Simulation summary

Task: estimate the HSE06 (relaxed in HSE06) result for oxygen interstitial in low-density a-InGaZnO4 with a density of 5.24 g cm⁻³ (average over sites, Fermi energy at the conduction band bottom, with respect to ½O2) (remark: a learned potential made the glass; not checked against measurements, and a related check on crystals missed).
Answer: E_form, charge state 0 0.92 eV, E_form, charge state -1 0.17 eV and E_form, charge state -2 -1.26 eV

Q: What does r2SCAN+rVV10 give for a C atom (in a molecule with no bond to the surface; bonded to 3 H and C) of intact adsorbed SiMe3(OEt) on α-cristobalite SiO2(101) slab with single (Q3) silanols at a coverage of 4.9 nm⁻² (coverage = 0.61/nm2)?
A: The length of the C–H bond is 1.09 Å, the C–C bond length is 1.51 Å and the height above the topmost non-hydrogen atom of the adsorbate-free surface is 2.7 Å.

Task: estimate the r2SCAN+rVV10 result for the reaction OH* + MeSH → SMe* + H2O (MeSH = methanethiol) on OH-terminated amorphous HfO2 (6.7 OH nm⁻²) (A = 1.19 nm² per cell) (remark: an unconfirmed saddle; one patch of a glass that a learned potential made; the saddle may be that of another motion).
Answer: net Bader charge of the reacting O atom at the TS -1.23 e, net Bader charge of the reacting S atom at the TS -0.56 e and net Bader charge of the reacting H atom at the TS 0.53 e